Calculated properties

TaSbO5 [I4mm, tetragonal]
functional: mBJ
remark: doubtful
hole mass (harmonic mean over directions): 1.732 m_e

Ba3Ge2 [P4_32_12, tetragonal], same cell size and shape as Ba3Sn2
functional: PBEsol
calculated band gap: 0.22 eV